Compound & Space group & Case & Functional & Result \\
\hline
Nb$_3$C$_2$S$_2$ & P-3m1 & (0001) surface plane & PET-MAD, on a structure that it relaxed and DFT didn't & MLIP adsorption energy E$_{ads}$ of H at the MLIP-relaxed geometry 0.40 eV \\
Nd$_4$Ni$_2$PbSb$_3$ & Pmm2 & (0 0 1) surface plane & learned potential, on a structure that it relaxed and DFT didn't & MLIP adsorption energy E$_{ads}$ of H at the MLIP-relaxed geometry -0.26 eV; adsorption energy E$_{ads}$ of CH$_3$ (structure optimized and energy computed with a machine-learning interatomic potential) 0.74 eV; difference in adsorption energies (H minus CH$_3$) from geometry optimisation with a machine-learned force field -1.00 eV \\
LaRuGe & P4/nmm & (0 0 1) surface plane & learned potential, on a structure that it relaxed and DFT didn't & MLIP adsorption energy E$_{ads}$ of H at the MLIP-relaxed geometry -0.08 eV; adsorption energy E$_{ads}$ of CH$_3$ (structure optimized and energy computed with a machine-learning interatomic potential) 0.60 eV; difference in adsorption energies (H minus CH$_3$) from geometry optimisation with a machine-learned force field -0.68 eV \\